Q: What does DFT (LDA) give for Cs2Pb2STe2 in C2/m (remark: doubtful: it includes the strain energy of another functional's geometry)?
A: The formation energy per atom is -0.68 eV per atom.

Task: estimate the DFT-HSE06 result for Ba2Au5Sb2P in P-4m2, #115.
Answer: calculated band gap 0.00 eV

Q: What does PET-OMAD-S (machine-learned potential) give for SiSn in P4_122, #91?
A: The volume per atom is 26.7 Å3/atom.

Task: estimate the AK13 result for MnGaNO in Pca2_1, #29 (remark: not the ground state; doubtful).
Answer: refractive index at 589 nm 2.139

Q: What does WC give for BiAlO3 in P21/m (remark: doubtful: it includes the strain energy of another functional's geometry)?
A: The formation energy per atom is -2.11 eV per atom.

Task: estimate the B1WC result for In3Ga2P4As in I-4m2, #119 (under an applied pressure of 3 GPa).
Answer: calculated minimum direct band gap 1.613 eV

Q: What does DFT-HSE06 give for Pt2CoNiGe2 in P-4m2 (remark: doubtful: it includes the strain energy of another functional's geometry)?
A: The formation energy per atom is -0.32 eV per atom.

Task: estimate the DFT-PBEsol result for Ti4AlSnC2 in P-6m2, #187.
Answer: volume per atom 14.1 Å3/atom

Task: estimate the DFT-PBEsol result for Ir2Pt3Ni2 in R3m, #160 (constrained to the Co2Pt3Ni2 lattice).
Answer: magnetic moment 0.08 μB per atom

Task: estimate the PBEsol+U+D3(BJ)-ATM result for La6UO12 in R-3, #148.
Answer: m_h* (harmonic average over directions) 3.815 m₀

Q: What does DFT-r2SCAN give for RuCoCuAl in P4mm, #99 (under +4.5% shear between [001] and [110])?
A: The D(E) averaged from about 0.2 eV below to about 0.2 eV above E_F is 0.730 states/eV per atom, the mean Fermi velocity ⟨v_F⟩ is 3.210 10⁵ m/s, the degree of spin polarisation around E_F is -63.65 %, the largest local magnetic moment (spin contribution) is 1.395 Bohr magnetons, the strain energy E_s is 11.35 meV per atom and the shear stress σ_s is 6.594 GPa.

Q: What does r2SCAN+rVV10 give for HfNbS4 in P-3m1 (+0.8% uniaxial strain along [1-100])?
A: The volume per atom is 21.0 Å3/atom.